Calculated properties

- monoclinic FePt₃Al (C2/c, no. 15): r2SCAN Fe 3d PDOS per atom integrated over occupied states 6.4, occupied Fe 3d band center relative to the Fermi level -3.96 eV, Pt 5d PDOS per atom integrated over occupied states 9.0, occupied Pt 5d band center relative to the Fermi level -3.76 eV, Al 3p PDOS per atom integrated over occupied states 2.4, occupied Al 3p band center relative to the Fermi level -4.73 eV
- tetragonal Sc₃Rh₄Ge (P4/mmm, no. 123): r2SCAN Sc 3d PDOS per atom integrated over occupied states 1.8, occupied Sc 3d band center relative to the Fermi level -2.98 eV, Rh 4d PDOS per atom integrated over occupied states 8.4, occupied Rh 4d band center relative to the Fermi level -3.07 eV, Ge 4s PDOS per atom integrated over occupied states 1.4, occupied Ge 4s band center relative to the Fermi level -9.81 eV
- triclinic C₂₂H₂₄N₂O₁₈ (P1̄, no. 2): r2SCAN+rVV10 C 2p PDOS per atom integrated over occupied states 2.5, C 2p-band center vs. VBM (occupied states) -4.88 eV, H 1s PDOS per atom integrated over occupied states 0.5, H 1s-band center vs. VBM (occupied states) -6.18 eV, O 2p PDOS per atom integrated over occupied states 4.7, O 2p-band center vs. VBM (occupied states) -3.25 eV
- orthorhombic Pb₂CeS₄ (Pbam, no. 55): r2SCAN+rVV10 Pb 6s PDOS per atom integrated over occupied states 1.9, Pb 6s-band center vs. VBM (occupied states) -6.81 eV, Pb 6p PDOS per atom integrated over occupied states 1.5, Ce 5d PDOS per atom integrated over occupied states 2.1, Ce 4f PDOS per atom integrated over occupied states 1.0, Ce 4f-band center vs. VBM (occupied states) -1.14 eV
- rhombohedral YScMg₂Au₄ (R3̄m, no. 166): r2SCAN Y 4d PDOS per atom integrated over occupied states 2.5, occupied Y 4d band center relative to the Fermi level -2.63 eV, Sc 3d PDOS per atom integrated over occupied states 2.0, occupied Sc 3d band center relative to the Fermi level -2.46 eV, Au 5d PDOS per atom integrated over occupied states 9.7, occupied Au 5d band center relative to the Fermi level -5.00 eV
- lautarite Ca(IO3)2 (P21/c): r2SCAN I 5p PDOS per atom integrated over occupied states 2.2, I 5p-band center vs. VBM (occupied states) -4.85 eV, O 2p PDOS per atom integrated over occupied states 5.0, O 2p-band center vs. VBM (occupied states) -2.11 eV
- tetragonal C₁₀H₆Cl₆N₂Zn (P4̄b2, no. 117): r2SCAN+rVV10 Zn 3d PDOS per atom integrated over occupied states 10, Zn 3d-band center vs. VBM (occupied states) -4.51 eV, C 2p PDOS per atom integrated over occupied states 2.7, C 2p-band center vs. VBM (occupied states) -5.03 eV, N 2p PDOS per atom integrated over occupied states 3.5, N 2p-band center vs. VBM (occupied states) -4.17 eV
- tetragonal Zr₂Ni₉Sb (P4/mmm, no. 123): r2SCAN Zr 4d PDOS per atom integrated over occupied states 3.2, occupied Zr 4d band center relative to the Fermi level -3.39 eV, Ni 3d PDOS per atom integrated over occupied states 8.9, occupied Ni 3d band center relative to the Fermi level -2.22 eV, Sb 5s PDOS per atom integrated over occupied states 1.6, occupied Sb 5s band center relative to the Fermi level -11.12 eV
- Pr3Os4Ge13 (Pm-3n): r2SCAN Pr 5d PDOS per atom integrated over occupied states 2.2, occupied Pr 5d band center relative to the Fermi level -3.10 eV, Os 5d PDOS per atom integrated over occupied states 7.2, occupied Os 5d band center relative to the Fermi level -2.72 eV, Ge 4s PDOS per atom integrated over occupied states 1.5, occupied Ge 4s band center relative to the Fermi level -8.49 eV
- trigonal RbTlB₂Cl₈ (P3̄, no. 147): r2SCAN+rVV10 Rb 4p PDOS per atom integrated over occupied states 6.0, Rb 4p-band center vs. VBM (occupied states) -8.75 eV, Tl 6s PDOS per atom integrated over occupied states 2.0, Tl 6s-band center vs. VBM (occupied states) -2.46 eV, Tl 6p PDOS per atom integrated over occupied states 0.6, B 2p PDOS per atom integrated over occupied states 2.1
- rhombohedral Ag₄InP₁₀ (R3m, no. 160): r2SCAN P 3p PDOS per atom integrated over occupied states 3.5, occupied P 3p band center relative to the Fermi level -3.98 eV
- tetragonal C₁₆H₂₀Fe₄MoN₄O₂₀ (I4̄2m, no. 121): r2SCAN+rVV10 Mo 4d PDOS per atom integrated over occupied states 3.5, Mo 4d-band center vs. VBM (occupied states) -6.49 eV, C 2p PDOS per atom integrated over occupied states 2.2, C 2p-band center vs. VBM (occupied states) -7.46 eV, O 2p PDOS per atom integrated over occupied states 4.7, O 2p-band center vs. VBM (occupied states) -5.49 eV
- orthorhombic Ba₃V₂N₄ (Imma, no. 74): r2SCAN Ba 5p PDOS per atom integrated over occupied states 6.0, occupied Ba 5p band center relative to the Fermi level -14.22 eV, V 3d PDOS per atom integrated over occupied states 3.3, occupied V 3d band center relative to the Fermi level -4.07 eV, N 2p PDOS per atom integrated over occupied states 4.2, occupied N 2p band center relative to the Fermi level -4.39 eV
- tetragonal LaPdAgSi₂ (I4̄m2, no. 119): r2SCAN La 5d PDOS per atom integrated over occupied states 2.2, occupied La 5d band center relative to the Fermi level -2.56 eV, La 4f PDOS per atom integrated over occupied states 0.2, occupied La 4f band center relative to the Fermi level -2.04 eV, Pd 4d PDOS per atom integrated over occupied states 9.3, occupied Pd 4d band center relative to the Fermi level -3.35 eV
- monoclinic ScAgAu₃ (Cm, no. 8): r2SCAN Sc 3d PDOS per atom integrated over occupied states 1.9, occupied Sc 3d band center relative to the Fermi level -2.68 eV, Ag 4d PDOS per atom integrated over occupied states 9.8, occupied Ag 4d band center relative to the Fermi level -4.98 eV, Au 5d PDOS per atom integrated over occupied states 9.7, occupied Au 5d band center relative to the Fermi level -4.74 eV
- monoclinic Mg₂Ir₃Zn₆ (C2/m, no. 12): r2SCAN Ir 5d PDOS per atom integrated over occupied states 8.6, occupied Ir 5d band center relative to the Fermi level -2.43 eV, Zn 3d PDOS per atom integrated over occupied states 10, occupied Zn 3d band center relative to the Fermi level -7.44 eV
- Rb10Te4S (I4/m): r2SCAN+rVV10 S 3p PDOS per atom integrated over occupied states 5.4, S 3p-band center vs. VBM (occupied states) -0.28 eV
- orthorhombic Ba₃Pd₃Zn₂ (Cmcm, no. 63): r2SCAN Ba 5p PDOS per atom integrated over occupied states 6.0, occupied Ba 5p band center relative to the Fermi level -13.98 eV, Pd 4d PDOS per atom integrated over occupied states 9.7, occupied Pd 4d band center relative to the Fermi level -2.75 eV, Zn 3d PDOS per atom integrated over occupied states 10, occupied Zn 3d band center relative to the Fermi level -7.31 eV
- orthorhombic CsLaCdS₃ (Cmcm, no. 63): r2SCAN+rVV10 Cs 5p PDOS per atom integrated over occupied states 6.0, Cs 5p-band center vs. VBM (occupied states) -7.29 eV, La 5d PDOS per atom integrated over occupied states 1.8, La 4f PDOS per atom integrated over occupied states 0.2, La 4f-band center vs. VBM (occupied states) -0.64 eV, Cd 4d PDOS per atom integrated over occupied states 10
- SiP (C2/m): r2SCAN+rVV10 Si 3p PDOS per atom integrated over occupied states 2.5, P 3p PDOS per atom integrated over occupied states 3.6, P 3p-band center vs. VBM (occupied states) -3.55 eV
- monoclinic C₅H₁₂AlN (P2₁/c, no. 14): r2SCAN+rVV10 C 2p PDOS per atom integrated over occupied states 3.1, C 2p-band center vs. VBM (occupied states) -4.39 eV
- tetragonal YIr₂CuB (P4/mmm, no. 123): r2SCAN B 2p PDOS per atom integrated over occupied states 2.8, occupied B 2p band center relative to the Fermi level -5.25 eV
- tetragonal Ag₁₂ZnSn₃ (P4/mmm, no. 123): r2SCAN Sn 5p PDOS per atom integrated over occupied states 3.2, occupied Sn 5p band center relative to the Fermi level -3.33 eV
- orthorhombic NaPbFeO₄ (Pmc2₁, no. 26): r2SCAN+U Pb 6s PDOS per atom integrated over occupied states 0.9, Pb 6s-band center vs. VBM (occupied states) -7.38 eV, Pb 6p PDOS per atom integrated over occupied states 0.9, Pb 6p-band center vs. VBM (occupied states) -3.75 eV, Fe 3d PDOS per atom integrated over occupied states 5.6, Fe 3d-band center vs. VBM (occupied states) -5.73 eV